DFT results

Within RPBE, off-center Ti on Si's site in ZrSi2 in Cmcm (the 4c Si site whose nearest neighbor is Si at 2.39 Å) (remark: not checked against measurements) is found to have a formation energy relative to the most stable Ti site in the extreme Zr-rich limit, where a native defect has zero formation energy of 0.00 eV, a formation energy relative to the most stable Ti site in the extreme Si-rich limit, where a native defect has zero formation energy of 4.04 eV and a ΔEf relative to the most stable Ti site (midpoint chemical potentials) of 1.82 eV.